Calculated properties

[r²SCAN] tetragonal Cr1 Ir2 Mg1 (P4/mmm): distance between the nearest chromium and iridium atoms = 2.59 Å, distance between the nearest magnesium and iridium atoms = 2.70 Å
[r²SCAN] tetragonal Mo1 Pd1 Ti4 (P4/mmm): n(Ti 3d) per atom summed over filled states = 2.9, occupied Ti 3d band center relative to the Fermi level = -1.26 eV, n(Mo 4d) per atom summed over filled states = 5.5, occupied Mo 4d band center relative to the Fermi level = -1.84 eV, n(Pd 4d) per atom summed over filled states = 9.2, occupied Pd 4d band center relative to the Fermi level = -4.01 eV